r²SCAN+SOC run on orthorhombic MgHf4N5 (space group Immm) finished: electronic density of states near the Fermi level (within about 0.2 eV) = 0.209 states/eV per atom
HSE06 run on tetragonal Ba5As2OSe (space group P4/mmm) finished: average volume per atom = 34 A^3/atom
r²SCAN run on hexagonal Nb4InGaC2 (space group P-6m2), under biaxial strain of -2.4% in the (0001) plane finished: lattice constant a = 3.084 Å, lattice parameter c = 14.30 Å, density ρ = 8.183 g/cc, ⟨d_NN⟩ = 2.361 Å, shortest bond length from Ga to its first coordination sphere = 2.826 Å, longest Ga bond length in the first coordination shell = 3.084 Å
PBEsol+U run on tetragonal Sr2LaSnO (space group P4/mmm) finished: average volume per atom = 26 A^3/atom